At the r2SCAN+rVV10 level, Ta2GaCl6 in C2/m (-0.5% biaxial strain in the (001) plane) shows a V/N of 22.9 Å3/atom.
At the r2SCAN+SOC level, tetragonal intermetallic MgPt6Ga in P4/mmm, #123 shows a theoretical bandgap of 0.00 eV.